First-principles data

Ta₃Al₂C [P4₁32, cubic], (110) surface by r2SCAN meta-GGA -> work function Φ 4.23 eV
HfTiCu [P6₃/mmc, hexagonal], (101̄0) surface by r2SCAN meta-GGA -> work function Φ 3.73 eV
Ag₆Ga₇O₁₄ [R3̄, rhombohedral], (112̄3) surface by r2SCAN meta-GGA -> work function Φ 6.11 eV
Ta₂FeOsAl₂ [P2₁/m, monoclinic], (100) surface by r2SCAN meta-GGA -> work function Φ 4.37 eV
TcP [Pnma], (101) surface by r2SCAN meta-GGA -> work function Φ 5.03 eV
AgCu₂O₄ [P2₁/c, monoclinic], (100) surface by r2SCAN meta-GGA -> work function Φ 5.47 eV
Ta3B4 [Immm], (112) surface by r2SCAN meta-GGA -> work function Φ 4.40 eV
DyCoSi [Pnma, orthorhombic], (101) surface by r2SCAN meta-GGA -> work function Φ 2.89 eV